* Co1 O8 Pt3 (space group R-3m, #166): r²SCAN+rVV10 lattice vibrational free energy at 50 K 80 meV atom⁻¹, lattice vibrational free energy at 100 K 79 meV atom⁻¹, lattice vibrational free energy at 200 K 72 meV atom⁻¹, lattice vibrational free energy at 298 K 59 meV atom⁻¹, lattice vibrational free energy at 600 K -12 meV atom⁻¹, lattice vibrational free energy at 1000 K -161 meV atom⁻¹
* Ag2 B1 Ga1 S4 (space group I-4, #82): r2SCAN lattice vibrational free energy at 50 K 46 meV atom⁻¹, lattice vibrational free energy at 100 K 41 meV atom⁻¹, lattice vibrational free energy at 200 K 24 meV atom⁻¹, lattice vibrational free energy at 298 K -3 meV atom⁻¹, lattice vibrational free energy at 600 K -125 meV atom⁻¹, lattice vibrational free energy at 1000 K -343 meV atom⁻¹
* X1-Tm2SiO5: r2SCAN lattice vibrational free energy at 50 K 76 meV atom⁻¹, lattice vibrational free energy at 100 K 74 meV atom⁻¹, lattice vibrational free energy at 200 K 65 meV atom⁻¹, lattice vibrational free energy at 298 K 49 meV atom⁻¹, lattice vibrational free energy at 600 K -34 meV atom⁻¹, lattice vibrational free energy at 1000 K -197 meV atom⁻¹
* rhombohedral CrI3: r²SCAN+U+rVV10 lattice vibrational free energy at 50 K 21 meV atom⁻¹, lattice vibrational free energy at 100 K 13 meV atom⁻¹, lattice vibrational free energy at 200 K -15 meV atom⁻¹, lattice vibrational free energy at 298 K -55 meV atom⁻¹, lattice vibrational free energy at 600 K -222 meV atom⁻¹, lattice vibrational free energy at 1000 K -502 meV atom⁻¹